Computed values

fcc silver(111) deposited on columbite magnesium niobate (010), coincidence cell 3 by r²SCAN+rVV10 → shortest distance across 2.43 Å, interface dipole -0.0488 eV
Fm-3m Pt(110) on Pnma LaAsTe(001) by r²SCAN+rVV10 → shortest distance across 2.56 Å, interface dipole 1.67 eV
fcc aluminum(100) deposited on cubic strontium oxide (100), coincidence cell 2 by r²SCAN+rVV10 → shortest distance across 1.80 Å, interface dipole 2.92 eV
rutile iridium oxide (101) deposited on tetragonal AlInAs2(100) [zincblende (110)] by r²SCAN+rVV10 → shortest distance across 1.77 Å, interface dipole 0.434 eV